O_i near the a-Al2O3/a-InGa3Zn2O8 interface (depth 2.2 Å in a-InGa3Zn2O8 from interface 1, q = +2: 1 Al, 1 In and 1 Zn neighbours, q = -2: 2 Al, 1 Ga and 1 Zn neighbours) was studied in HISS (remark: one site in one model; includes a wider rearrangement of the stack; the defect moves or rebonds away from this site; not converged with the cell's size; the same calculation in HSE06 missed its lab check), where its transition level above valence band of amorphous InGa3Zn2O8 (+2/0) equals 1.76 eV.
Within HISS, O_i near the a-HfO2/a-InGa3Zn2O8 interface (located 2.5 Å from interface 1 within a-HfO2, at q = +2 bonded to 2 Hf + 1 O, at q = -2 bonded to 3 Hf + 1 Zn) (remark: one site in one model; a metastable level in HSE06; includes a wider rearrangement of the stack; the defect moves or rebonds away from this site; the same calculation in HSE06 missed its lab check) is found to have a transition level above valence band of amorphous InGa3Zn2O8 (-1/-2) of 2.47 eV.